1. Nb11W5 (Pm-3m, no. 221), neutral Nb monovacancy (VNb) (next to 3 Nb and 5 W), 32-atom simulation cell, W-rich chemical potentials: HSE06 (remark: doubtful: it includes the strain energy of another functional's geometry) E_form 4.11 eV
2. Ca2PtGe2 (C2/m, no. 12), neutral Ge-on-Pt antisite defect (GePt), pure-element reservoirs, 30-atom supercell: r2SCAN E_form 1.67 eV